Q: What does r2SCAN+rVV10 give for RuCd7As16 [I222]?
A: The shear modulus is 20 GPa and the Young's modulus is 53 GPa.

Q: What does DFT (r2SCAN) give for the Zr₆CuAu₂(101̄0) surface [P6̄2m]?
A: The work function is 3.89 eV.

Q: What does DFT (r2SCAN) give for Mn₂Be₆Si [P3̄m1] (element: Si)?
A: The surface energy of the lowest termination of the easiest face is 1.08 J/m², the work function of the lowest termination of the easiest face is 4.66 eV and the share of Si in the easiest face as seen from above is 42 %.

Q: What does DFT (r2SCAN) give for Ni₅AlP [P4/mmm]?
A: The net moment is 0.00 μB per atom.

Q: What does hybrid DFT (HSE06) give for Ba₂CaSnTe₄ [Ama2]?
A: The volume is 38.9 Å³ per atom.

Task: estimate the r2SCAN+rVV10 result for Tl₁₃Sb₅O₂ [P1̄] (wavelength: 633, thickness: 10).
Answer: yellowness b* -3, chroma C* 3, share of sunlight that a flat surface absorbs 39 %, transmittance of daylight through a film 10 nm thick 15 %, width of the hyperbolic range of photon energy 0.00 eV and contrast of the reflectance between polarisations at 633 nm 8 points

Task: estimate the DFT (r2SCAN) result for the PbMg₃Ti₄O₁₂(0001) surface [R3̄].
Answer: ionization potential 5.51 eV

Task: estimate the DFT (r2SCAN) result for TiSi2O6 [P-1].
Answer: net moment 0.00 μB per atom

Task: estimate the DFT (r2SCAN) result for Y₃Sb₅O₁₂ [P4mm].
Answer: calculated band gap 0.00 eV

Task: estimate the hybrid DFT (HSE06) result for Cu₂HgGeSeS₃ [Cm].
Answer: calculated least direct gap 0.94 eV and calculated band gap with spin-orbit coupling 0.94 eV

Q: What does r2SCAN+rVV10 give for SrY₃O₅ [Cmcm]?
A: The volume is 14.6 Å³ per atom.

Q: What does DFT (r2SCAN) give for the Cr₅B₃(112) surface [I4/mcm] (without spin polarization)?
A: The surface energy is 3.55 J/m².